Relaxed structures from a DFT study of CH2CH2OH adsorbed on Ru(0001) precovered with 1.3 hfac per nm²

They can include metastable forms and reference structures, such as a clean host or a free molecule. Learned potentials proposed many of the starting structures, and made any amorphous part.

A slab (C12F12H7O5Ru100), relaxed in rev-vdW-DF2 with the first 50 atoms held:
136
Lattice="13.5531 0 0 -6.7765 11.7373 0 0 0 25" pbc="T T F"
Ru 0 1.565 6
Ru 2.711 1.565 6
Ru 5.421 1.565 6
Ru 8.132 1.565 6
Ru 10.842 1.565 6
Ru -1.355 3.912 6
Ru 1.355 3.912 6
Ru 4.066 3.912 6
Ru 6.777 3.912 6
Ru 9.487 3.912 6
Ru -2.711 6.26 6
Ru 0 6.26 6
Ru 2.711 6.26 6
Ru 5.421 6.26 6
Ru 8.132 6.26 6
Ru -4.066 8.607 6
Ru -1.355 8.607 6
Ru 1.355 8.607 6
Ru 4.066 8.607 6
Ru 6.776 8.607 6
Ru -5.421 10.955 6
Ru -2.711 10.955 6
Ru 0 10.955 6
Ru 2.711 10.955 6
Ru 5.421 10.955 6
Ru 1.355 0.782 8.138
Ru 4.066 0.782 8.138
Ru 6.777 0.782 8.138
Ru 9.487 0.782 8.138
Ru 12.198 0.782 8.138
Ru 0 3.13 8.138
Ru 2.711 3.13 8.138
Ru 5.421 3.13 8.138
Ru 8.132 3.13 8.138
Ru 10.843 3.13 8.138
Ru -1.355 5.477 8.138
Ru 1.355 5.477 8.138
Ru 4.066 5.477 8.138
Ru 6.777 5.477 8.138
Ru 9.487 5.477 8.138
Ru -2.711 7.825 8.138
Ru 0 7.825 8.138
Ru 2.711 7.825 8.138
Ru 5.421 7.825 8.138
Ru 8.132 7.825 8.138
Ru -4.066 10.172 8.138
Ru -1.355 10.172 8.138
Ru 1.355 10.172 8.138
Ru 4.066 10.172 8.138
Ru 6.777 10.172 8.138
Ru 8.139 1.561 10.245
Ru 1.356 3.928 10.24
Ru 0.002 1.549 10.255
Ru 2.709 1.56 10.288
Ru 5.421 1.573 10.268
Ru 10.85 1.568 10.263
Ru -1.373 3.922 10.254
Ru 4.068 3.908 10.29
Ru 6.77 3.901 10.272
Ru 9.476 3.928 10.281
Ru -2.702 6.259 10.302
Ru -0.012 6.258 10.27
Ru 2.707 6.278 10.271
Ru 5.434 6.273 10.275
Ru 8.126 6.271 10.28
Ru -4.066 8.611 10.286
Ru -1.371 8.599 10.288
Ru 1.347 8.613 10.284
Ru 4.07 8.612 10.28
Ru 6.779 8.617 10.261
Ru 2.713 10.947 10.271
Ru -5.423 10.951 10.281
Ru -2.718 10.965 10.28
Ru -0.008 10.954 10.268
Ru 5.42 10.954 10.281
Ru 9.484 0.735 12.31
Ru 1.363 0.759 12.337
Ru 0.017 3.104 12.293
Ru 2.661 3.138 12.313
Ru 10.836 3.068 12.337
Ru 6.761 5.441 12.343
Ru 1.337 5.476 12.335
Ru 4.044 5.487 12.303
Ru 9.483 5.5 12.336
Ru -2.751 7.843 12.345
Ru 8.13 7.836 12.328
Ru -0.035 7.867 12.326
Ru -4.067 10.177 12.339
Ru -1.371 10.156 12.326
Ru 1.354 10.191 12.325
Ru 4.055 10.195 12.332
Ru 6.78 10.183 12.329
Ru 6.822 0.733 12.386
Ru 4.05 0.812 12.374
Ru 12.174 0.829 12.392
Ru 8.169 3.114 12.392
Ru 2.715 7.844 12.354
Ru 5.416 7.834 12.382
Ru 5.355 3.171 12.46
Ru -1.358 5.485 12.51
O 4.892 1.81 14.085
O 11.753 2.207 14.079
O 6.276 4.28 14.098
C 6.13 1.22 14.335
C -0.69 3.073 14.286
C 7.319 2.061 14.446
C 7.41 3.511 14.351
O 0.992 5.642 14.358
H 3.984 5.797 14.44
C -1.176 4.474 14.491
C -0.361 5.652 14.511
O 2.796 7.546 14.515
C 5.211 7.626 14.512
H 2.015 6.929 14.679
C 3.997 6.837 14.907
H 6.114 7.12 14.889
H 8.154 1.591 14.97
H -2.134 4.553 15.016
F 8.742 5.401 15.04
F -0.24 7.98 15.009
H 5.171 8.631 14.964
F -1.646 10.895 15.07
F 0.513 1.193 15.167
C 6.028 0.131 15.401
C 0.183 2.498 15.4
C 8.282 4.165 15.419
C -0.791 6.787 15.43
F -2.123 6.963 15.51
F 1.339 3.177 15.563
F 0.442 11.258 15.617
F 9.367 3.421 15.728
H 3.929 6.644 15.996
F 5.615 0.649 16.581
F -0.47 2.521 16.593
F 7.579 4.362 16.558
F -0.325 6.587 16.685

A slab (C12F12H7O5Ru100), relaxed in rev-vdW-DF2 with the first 50 atoms held:
136
Lattice="13.5531 0 0 -6.7765 11.7373 0 0 0 25" pbc="T T F"
Ru 0 1.565 6
Ru 2.711 1.565 6
Ru 5.421 1.565 6
Ru 8.132 1.565 6
Ru 10.842 1.565 6
Ru -1.355 3.912 6
Ru 1.355 3.912 6
Ru 4.066 3.912 6
Ru 6.777 3.912 6
Ru 9.487 3.912 6
Ru -2.711 6.26 6
Ru 0 6.26 6
Ru 2.711 6.26 6
Ru 5.421 6.26 6
Ru 8.132 6.26 6
Ru -4.066 8.607 6
Ru -1.355 8.607 6
Ru 1.355 8.607 6
Ru 4.066 8.607 6
Ru 6.776 8.607 6
Ru -5.421 10.955 6
Ru -2.711 10.955 6
Ru 0 10.955 6
Ru 2.711 10.955 6
Ru 5.421 10.955 6
Ru 1.355 0.782 8.138
Ru 4.066 0.782 8.138
Ru 6.777 0.782 8.138
Ru 9.487 0.782 8.138
Ru 12.198 0.782 8.138
Ru 0 3.13 8.138
Ru 2.711 3.13 8.138
Ru 5.421 3.13 8.138
Ru 8.132 3.13 8.138
Ru 10.843 3.13 8.138
Ru -1.355 5.477 8.138
Ru 1.355 5.477 8.138
Ru 4.066 5.477 8.138
Ru 6.777 5.477 8.138
Ru 9.487 5.477 8.138
Ru -2.711 7.825 8.138
Ru 0 7.825 8.138
Ru 2.711 7.825 8.138
Ru 5.421 7.825 8.138
Ru 8.132 7.825 8.138
Ru -4.066 10.172 8.138
Ru -1.355 10.172 8.138
Ru 1.355 10.172 8.138
Ru 4.066 10.172 8.138
Ru 6.777 10.172 8.138
Ru 5.412 1.565 10.245
Ru 10.846 1.54 10.288
Ru -0.005 1.55 10.268
Ru 2.707 1.568 10.269
Ru 8.13 1.571 10.271
Ru -1.345 3.916 10.269
Ru 1.372 3.918 10.295
Ru 4.067 3.917 10.271
Ru 6.775 3.909 10.271
Ru 9.476 3.917 10.295
Ru -2.703 6.27 10.259
Ru 0.007 6.265 10.275
Ru 2.707 6.26 10.29
Ru 5.425 6.261 10.279
Ru 8.122 6.26 10.285
Ru -4.07 8.606 10.27
Ru -1.347 8.623 10.256
Ru 1.359 8.598 10.286
Ru 4.073 8.607 10.288
Ru 6.77 8.609 10.287
Ru -5.424 10.949 10.268
Ru 5.427 10.946 10.259
Ru -2.714 10.95 10.262
Ru 0.009 10.953 10.261
Ru 2.717 10.955 10.279
Ru 1.378 0.772 12.323
Ru 4.028 0.761 12.317
Ru 0.048 3.078 12.311
Ru 2.719 3.11 12.336
Ru 10.893 3.102 12.322
Ru 4.035 5.49 12.334
Ru 9.562 5.513 12.329
Ru 5.429 7.815 12.336
Ru 8.11 7.85 12.337
Ru 2.753 7.856 12.341
Ru -4.065 10.181 12.331
Ru -1.364 10.212 12.321
Ru 1.364 10.153 12.333
Ru 4.065 10.165 12.328
Ru 6.788 10.16 12.332
Ru 6.732 0.739 12.372
Ru 9.454 0.804 12.356
Ru 12.21 0.768 12.392
Ru 5.366 3.122 12.402
Ru 8.176 3.163 12.437
Ru -1.34 5.444 12.381
Ru 1.36 5.447 12.375
Ru 6.813 5.463 12.358
Ru -2.72 7.888 12.376
Ru 0.023 7.878 12.424
O 8.63 1.835 14.074
O 7.275 4.287 14.091
O 0.035 5.596 14.069
O -2.774 5.687 14.109
C 7.394 1.251 14.327
C 6.131 3.541 14.347
C -2.642 7.061 14.334
C 6.202 2.091 14.432
C -0.024 6.955 14.362
C 12.197 1.004 14.535
O 11.054 3.116 14.472
C -1.305 7.64 14.452
H -0.401 2.971 14.632
H 11.03 4.07 14.754
H 11.302 0.5 14.935
H 13.086 0.481 14.923
H 5.37 1.622 14.962
C -1.324 2.439 14.987
F 4.854 5.46 15.044
H -1.27 8.591 14.987
F 2.26 7.029 15.124
F 8.627 7.265 15.055
F 1.748 11.069 15.189
C 7.514 0.205 15.429
C 5.246 4.202 15.402
C -3.631 7.535 15.394
C 0.97 7.298 15.469
F 4.12 3.488 15.642
F -3.542 8.866 15.622
F -0.407 11.228 15.586
F 0.91 8.595 15.831
H -1.344 2.546 16.089
F 7.784 0.792 16.622
F 5.911 4.326 16.573
F 0.706 6.552 16.573
F -3.408 6.904 16.575

A slab (C12F12H7O5Ru100), relaxed in rev-vdW-DF2 with the first 50 atoms held:
136
Lattice="13.5531 0 0 -6.7765 11.7373 0 0 0 25" pbc="T T F"
Ru 0 1.565 6
Ru 2.711 1.565 6
Ru 5.421 1.565 6
Ru 8.132 1.565 6
Ru 10.842 1.565 6
Ru -1.355 3.912 6
Ru 1.355 3.912 6
Ru 4.066 3.912 6
Ru 6.777 3.912 6
Ru 9.487 3.912 6
Ru -2.711 6.26 6
Ru 0 6.26 6
Ru 2.711 6.26 6
Ru 5.421 6.26 6
Ru 8.132 6.26 6
Ru -4.066 8.607 6
Ru -1.355 8.607 6
Ru 1.355 8.607 6
Ru 4.066 8.607 6
Ru 6.776 8.607 6
Ru -5.421 10.955 6
Ru -2.711 10.955 6
Ru 0 10.955 6
Ru 2.711 10.955 6
Ru 5.421 10.955 6
Ru 1.355 0.782 8.138
Ru 4.066 0.782 8.138
Ru 6.777 0.782 8.138
Ru 9.487 0.782 8.138
Ru 12.198 0.782 8.138
Ru 0 3.13 8.138
Ru 2.711 3.13 8.138
Ru 5.421 3.13 8.138
Ru 8.132 3.13 8.138
Ru 10.843 3.13 8.138
Ru -1.355 5.477 8.138
Ru 1.355 5.477 8.138
Ru 4.066 5.477 8.138
Ru 6.777 5.477 8.138
Ru 9.487 5.477 8.138
Ru -2.711 7.825 8.138
Ru 0 7.825 8.138
Ru 2.711 7.825 8.138
Ru 5.421 7.825 8.138
Ru 8.132 7.825 8.138
Ru -4.066 10.172 8.138
Ru -1.355 10.172 8.138
Ru 1.355 10.172 8.138
Ru 4.066 10.172 8.138
Ru 6.777 10.172 8.138
Ru -2.711 10.942 10.243
Ru -0.001 10.938 10.238
Ru -0.003 1.549 10.274
Ru 10.847 1.546 10.285
Ru 2.718 1.557 10.283
Ru 5.418 1.573 10.255
Ru 8.128 1.557 10.281
Ru -1.356 3.904 10.28
Ru 1.365 3.917 10.297
Ru 4.061 3.911 10.272
Ru 6.782 3.912 10.276
Ru 9.478 3.917 10.298
Ru 5.42 6.249 10.281
Ru -2.712 6.262 10.265
Ru 0 6.26 10.272
Ru 2.712 6.255 10.277
Ru 8.13 6.257 10.279
Ru -4.073 8.604 10.275
Ru -1.354 8.608 10.259
Ru 1.361 8.601 10.277
Ru 4.07 8.608 10.281
Ru 6.772 8.61 10.283
Ru 5.423 10.945 10.257
Ru -5.418 10.95 10.274
Ru 2.708 10.95 10.279
Ru 9.483 0.74 12.337
Ru 1.355 0.752 12.33
Ru 0.04 3.08 12.309
Ru 10.84 3.083 12.333
Ru 4.058 5.523 12.326
Ru 6.783 5.529 12.328
Ru 5.425 7.821 12.337
Ru 2.741 7.85 12.338
Ru 8.103 7.852 12.338
Ru -4.066 10.172 12.333
Ru -1.356 10.169 12.299
Ru 1.352 10.168 12.33
Ru 4.063 10.152 12.328
Ru 6.783 10.158 12.329
Ru 4.053 0.751 12.399
Ru 6.789 0.752 12.364
Ru 12.201 0.764 12.388
Ru 2.765 3.125 12.36
Ru 8.063 3.126 12.355
Ru -1.346 5.425 12.39
Ru 1.337 5.47 12.363
Ru 9.511 5.484 12.356
Ru -2.735 7.878 12.396
Ru 0.024 7.866 12.406
Ru 5.426 3.227 12.451
O 3.994 2.932 14.117
O 6.838 2.875 14.117
O 0.045 5.61 14.083
O -2.77 5.656 14.1
C -2.656 7.027 14.345
C -0.033 6.973 14.348
C 6.703 1.513 14.351
C 4.087 1.577 14.379
C -1.33 7.631 14.438
C 5.376 0.916 14.452
C 12.19 0.991 14.531
O 11.002 3.085 14.491
H -0.45 2.979 14.628
H 10.985 4.043 14.76
H 11.32 0.461 14.946
H 13.093 0.485 14.906
F 8.998 1.227 14.996
C -1.356 2.424 14.991
H -1.311 8.585 14.969
H -1.42 11.686 14.958
F 1.793 1.464 15.086
F 2.244 7.057 15.122
F 8.631 7.173 15.134
C 7.701 1.019 15.388
C 3.079 1.141 15.433
C 0.959 7.376 15.437
C -3.627 7.463 15.437
F 0.797 11.434 15.64
F 0.924 8.704 15.694
F -3.554 8.79 15.685
F -3.671 11.546 15.657
H -1.368 2.524 16.093
F 7.556 1.675 16.562
F 3.317 1.759 16.613
F 0.674 6.729 16.595
F -3.351 6.815 16.6
